DFT results

| formula | theory | triplet above the ground state [eV] |
|---|---|---|
| h-BN strained by (+0.5, +0.5)% with C substituting for B at (-1,-1), (0,0), (1,1) and for N at (-1,-1), (-2,-2), (0,0), O for N at (-1,0) and Be for B at (1,0) | ΔSCF with r²SCAN | 2.49 |